First-principles data

Compound; Space group; Case; Theory; Result
KOH·2H2O; P4mm, no. 99; -; r2SCAN+rVV10; net spin moment 0.0 μB per atom
Mo3N4Te7I4; P1; -; r2SCAN+rVV10; "density 4.94 g cm⁻³; cohesive energy 3.52 eV atom⁻¹"
YCoB4; Cmmm, no. 65; -; r2SCAN; "density 5.58 g cm⁻³; formation energy with respect to competing phases -9 meV atom⁻¹"
HgTi4TaF4; Cm, no. 8; -; r2SCAN+rVV10; net spin moment 0.0 μB per atom
Ba2Mn3As3F; P4/nmm; -; r2SCAN+rVV10; V/N 22 Å³/atom
RbCuHfTe3; P2_1/m, no. 11; -; HSE06; theoretical minimum direct band gap 0.64 eV
YOBr; R-3m, no. 166; -; G0W0 with the Bethe-Salpeter equation (from r2SCAN); "lowest zero-momentum exciton energy E_X (G0W0/BSE) 5.74 eV; theoretical binding energy of the exciton associated with the optical gap 0.74 eV"
LiNiFeV2O8; Cm; element: Li; r2SCAN+U; "average binding energy of the Li atoms 4.56 eV atom⁻¹; V_avg for 100% Li extraction 4.56 V; (V_filled − V_empty)/V_empty for Li insertion 5.1 %; decomposition energy after full lithium extraction (negative if stable) 53 meV atom⁻¹; average voltage for complete lithium deintercalation 4.56 V"